DFT results

Within HSE06-D3(BJ) on r2SCAN+rVV10 geometries, a bilayer heterojunction with a WSe2 top layer and a polar CuBiP2Se6 bottom layer (WSe2 (2×2) on the copper side of the polar monolayer (1×1), the latter strained to match and polarized toward the interface) (remark: not checked against measurements) is found to have a V(top vacuum) − V(bottom vacuum) of 0.313 V.

monolayer ZrS2 on a polar monolayer of CuGaP2Se6 (√3×√3 on 1×1 cells, rotated by 30°, the polar layer strained to fit, the polar layer's dipole away from ZrS2, which lies on its side without the Cu) was studied in optB86b-vdW (remark: not checked against measurements), where its V(top vacuum) − V(bottom vacuum) equals -0.457 V.